Crystal, Space group, Case, Functional, "Resistivity–mean free path product for transport along a, constant-λ approximation [×10⁻¹⁶ Ω m²]", "(ρ₀λ)_c, constant mean free path [×10⁻¹⁶ Ω m²]", "Resistivity scaling figure of merit ρλ (constant-λ approximation, from orientation-averaged σ) [×10⁻¹⁶ Ω m²]"
SrNi2Sb2, "I4/mmm, No. 139", r2SCAN-relaxed structure, r2SCAN, 15.6, 12.7, 14.5